Simulation summary

1. monoclinic In4Ga2P3As3 [#6], neutral gallium-on-indium antisite defect (site 1 of 4), 24-atom cell, chemical potentials of the pure elements: PBEsol E_form -0.3 eV
2. WTe2, Sb substituting for Te in a sheet, 1 in 24: revTPSS (remark: doubtful) electron work function 5.0 eV